orthorhombic Mn<sub>3</sub>Ni<sub>5</sub> (Cmmm), uniaxially strained by +2% along [010], zero transverse strain
functional: DFT-PBEsol
magnetization M: 1.65 μB per atom

cubic TiTaFeCo (F-43m)
functional: DFT-PBEsol
volume: 13.3 Å³/atom

triclinic C<sub>12</sub>H<sub>12</sub>Sb<sub>2</sub>S<sub>2</sub> (P-1), under 3 GPa
functional: HSE06+D3
calculated VBM–CBM gap: 1.70 eV

monoclinic PbRuO<sub>3</sub> (P2<sub>1</sub>/m), under 6 GPa
functional: HSE06+D3
calculated VBM–CBM gap: 0.87 eV

SrMg2Cu (Cmcm)
functional: DFT-PBEsol
E<sub>form</sub>: -0.09 eV per atom

triclinic Nb<sub>3</sub>VAu<sub>2</sub> (P-1)
functional: DFT (LDA)
remark: doubtful: it includes the strain energy of another functional's geometry
energy relative to the ordered Amm2 structure: 1.814 meV atom⁻¹

CCl3F3Ge (C2/m), +1% uniaxial strain along [100]
functional: GW (G0W0@r2SCAN)
calculated E<sub>g</sub>^dir: 8.767 eV

tetragonal TiAg<sub>8</sub> (I4/mmm)
functional: hybrid DFT (HSE06)
remark: doubtful: the cell isn't fully relaxed
volume: 18.0 Å³/atom